C10H13O11Pr (P-1) | r2SCAN+rVV10 | bulk modulus B 28 GPa
Sr2CaPdPt8 (R-3m) | r2SCAN | lightness in the CIE L*a*b* color space 82 | a* (CIELAB colour) -1 | b* value 6 | chroma (C*ab) 6